{"compound": "B6N3P2As", "space_group": "P3m1, No. 156", "system": "neutral N vacancy (VN) (site 3 of 3), 48-site supercell, all Δμ = 0 relative to the elemental phases", "method": "r²SCAN", "remark": "doubtful: the cell, or its vacuum, may be too small for this result", "E_form [eV]": 4.33}
{"compound": "trirutile Ta2VO6", "system": "Ge at the O position (Ge_O) (site 1 of 2), 1 out of 24", "method": "GGA-PBEsol", "remark": "not the ground state; doubtful: the cell isn't fully relaxed", "energy of substitution [eV]": 8.54}
{"compound": "Ge5Si2", "space_group": "R3m, No. 160", "system": "neutral Ge vacancy (VGe) (site 3 of 10), silicon-rich, 42 atoms/cell", "method": "HSE", "remark": "doubtful: it includes the strain energy of another functional's geometry", "E_form [eV]": 3.12}
{"compound": "Ag5Al3", "space_group": "P-4m2, No. 115", "system": "Ga at the Al position (GaAl) (next to 8 Ag and 4 Al), 1 out of 12", "method": "GGA-PBEsol", "energy of substitution [eV]": 0.16}
{"compound": "Li2Ga2Se3S", "space_group": "C2, No. 5", "method": "r²SCAN", "electron effective mass [mₑ]": 0.30}
{"compound": "RbMg4P2As", "space_group": "P4/mmm, No. 123", "system": "neutral Mg vacancy (VMg), 32-site supercell, all Δμ = 0 relative to the elemental phases", "method": "r²SCAN", "E_form [eV]": 3.33}
{"compound": "VP2O7", "space_group": "P1, No. 1", "system": "S at the O position (S_O) (site 2 of 4), 1 out of 28", "method": "DFT-LDA", "remark": "doubtful", "calculated maximum bandgap in the neighbourhood of the Fermi energy [eV]": 1.264}
{"compound": "NiAu3", "space_group": "P4/mmm, No. 123", "system": "neutral interstitial C atom (C_i), gold-rich, 32 atoms/cell", "method": "HSE", "remark": "doubtful: it includes the strain energy of another functional's geometry", "E_form [eV]": 0.99}